At the HSE06 on r²SCAN geometries level, an O atom (bonded to 1 In and 3 Ga; 2.94 Å from the defect) at interstitial H (charge -1; as H on metal; nearest metals Ga at 1.7 Å, In at 2.3 Å, Ga at 2.5 Å, Ga at 2.6 Å and Zn at 3.1 Å) in non-crystalline InGaZnO4 formed by cooling at 270 kelvin per picosecond (remark: such values missed their lab check; a learned potential made the glass; usually not the lowest form at this charge) shows a quadrupole coupling C_Q of ¹⁷O of 3.48 MHz.